We ran harmonic transition-state theory on optB88-vdW//rev-vdW-DF2 on the reaction Ir(hfac)(CO)2* → Ir(CF3C(O)CC(CF3)O)(CO)2* + H* on Ir(111) precovered with 5.6 NH per nm² (1.61 nm² cell, hfac: hexafluoroacetylacetonate) (remark: the same calculation in rev-vdW-DF2 missed its lab check on clean surfaces' barriers; the layer rearranges into a lower form than its reference; the layer has a lower arrangement that the search missed; the barrier may be too high, as the path starts above the reactants' lowest state; counts from the reactant's rearranged layer; the top may be too high, as its layer is in a higher form than the reactant's; the search may have missed a lower arrangement of the layer; may be too fast, as any rise to the separated fragments isn't counted) and found that its log10(kf/s⁻¹) at 200 °C is -8.3, its log10(kf/s⁻¹) at 300 °C is -4.6 and its log10(kf/s⁻¹) at 400 °C is -2.0.
We ran harmonic transition-state theory on r2SCAN+rVV10//rev-vdW-DF2 on the decomposition of surface-bound CH3OH to surface-bound CH2OH and H on Ru(10-15) with 8.9 coadsorbed CO per nm² (simulation cell of 1.35 nm² in the surface plane) (remark: the same calculation in rev-vdW-DF2 missed its lab check on clean surfaces' barriers; the barrier may be too high, as the path starts above the reactants' lowest state; the layer rearranges into a higher form than its reference, and a lower one may exist; the search may have missed a lower arrangement of the layer) and found that its log10(kf/s⁻¹) at 200 °C is 6.5, its log10(kf/s⁻¹) at 300 °C is 7.5, its log10(kf/s⁻¹) at 400 °C is 8.3 and its log10 kb (s⁻¹ per site, unit coverages) at 300 °C is 7.3.